Simulation summary

first intermediate in the aqueous cleavage of the Si-O bond of Si(OH)3-OGa(OH)2(H2O) (a cluster model of a silicate of Ga) by HF2⁻, 3 further explicit waters, etchant at 1 mol/L, associative path; at this point: adduct / B3LYP-D4/C-PCM / Si–O distance to the leaving group 1.638 angstrom / Si–F distance to the incoming group 1.841 angstrom / new bond–leaving group bond angle 90 deg
the second transition state in the aqueous cleavage of the Si-O bond of SiF2-O in the ring SiF2O(SiH2O)3 (a cluster model of SiO2) by acid hydrolysis with H3O⁺, 3 further explicit waters, etchant at 1 mol/L, associative path; at this point: H transfer / B3LYP-D4/C-PCM / Si–O distance to the leaving group 1.648 angstrom / imaginary frequency magnitude 391 1/cm
fourth transition state in the aqueous cleavage of the Si-O bond of Si(OSiH3)2(NH2)-OSiH3 (a cluster model of silicon oxynitride) by acid hydrolysis with H3O⁺, 3 further explicit waters, etchant at 1 mol/L, associative path; at this point: Si-O breaks / B3LYP-D4/C-PCM / Si–O distance to the leaving group 2.348 angstrom / imaginary frequency magnitude 117 1/cm
transition state in the aqueous cleavage of the Si-O bond of Si(CH3)3-OSi(CH3)3 by acid hydrolysis with H3O⁺, 3 further explicit waters, etchant at 1 mol/L, direct path with no adduct; at this point: Si-O forms and Si-O breaks / B3LYP-D4/C-PCM (remark: a structure keeps a stray imaginary mode) / Si–O distance to the leaving group 1.859 angstrom / imaginary frequency magnitude 79 1/cm / d(Si–O) of the forming bond 2.454 angstrom / angle θ between the incipient bond and the bond to the leaving group (LG) 178 deg
second transition state in the aqueous cleavage of the Si-O bond of Si(OH)2-O in the ring Si(OH)2O(Si(OH)2O)2 (a cluster model of strained SiO2) by HF2⁻, 3 further explicit waters, etchant at 1 mol/L, associative path; at this point: Si-O breaks and H transfer / B3LYP-D4/C-PCM / Si–O distance to the leaving group 1.981 angstrom / imaginary frequency magnitude 180 1/cm
the transition state in the aqueous cleavage of the Si-O bond of Si(OSiH3)2(CH3)-OSiH3 (a cluster model of a low-k organosilicate) by acetic acid, 3 further explicit waters, etchant at 1 mol/L, direct path with no adduct; at this point: Si-O forms, Si-O breaks and 4 H transfers / B3LYP-D4/C-PCM / Si–O distance to the leaving group 1.780 angstrom / imaginary frequency magnitude 537 1/cm / d(Si–O) of the forming bond 1.993 angstrom / angle θ between the incipient bond and the bond to the leaving group (LG) 173 deg
second intermediate in the aqueous cleavage of the Si-O bond of Si(OH)3-OGa(OH)2(H2O) (a cluster model of a silicate of Ga) by acid hydrolysis with H3O⁺, 3 further explicit waters, etchant at 1 mol/L, associative path; at this point: adduct / B3LYP-D4/C-PCM / Si–O distance to the leaving group 1.887 angstrom
second intermediate in the aqueous cleavage of the Si-O bond of Si(OH)2F-OH by HF2⁻, 3 further explicit waters, etchant at 1 mol/L, associative path; at this point: adduct / B3LYP-D4/C-PCM / Si–O distance to the leaving group 1.889 angstrom
third transition state in the aqueous cleavage of the Si-O bond of SiF3-OSiH3 (a cluster model of SiO2) by HO2⁻ (keeping its O-O bond), 3 further explicit waters, etchant at 1 mol/L, associative path; at this point: 3 H transfers / B3LYP-D4/C-PCM / Si–O distance to the leaving group 1.752 angstrom / imaginary frequency magnitude 730 1/cm
gaseous SiOF2⁻, doublet, anion of: difluorooxosilicon / ωB97X-D3(BJ) / silicon–oxygen distance 1.549 angstrom / center–ligand internuclear distance R(Si–F) 1.651 angstrom / ∠F–Si–F 99 deg / angle subtended at Si by F and O 117 deg
transition state of the first step in aqueous-phase Si-O cleavage of the SiO2 model compound Si(OSiH3)2(OCH3)-OSiH3 by HF plus H3O⁺, 3 further explicit waters, etchant at 1 mol/L, its parts already together, associative path; at this point: Si-F forms and 3 H transfers / B3LYP-D4/C-PCM / Si–O distance to the leaving group 1.602 angstrom / imaginary frequency magnitude 242 1/cm / d(Si–F) of the forming bond 2.313 angstrom / angle θ between the incipient bond and the bond to the leaving group (LG) 83 deg
intermediate in the aqueous cleavage of the Si-O bond of Si(OH)2-O in the ring Si(OH)2O(SiH2O)4 (a cluster model of SiO2) by HF, 3 further explicit waters, etchant at 1 mol/L, associative path; at this point: adduct / B3LYP-D4/C-PCM / Si–O distance to the leaving group 1.775 angstrom / Si–F distance to the incoming group 1.739 angstrom / new bond–leaving group bond angle 179 deg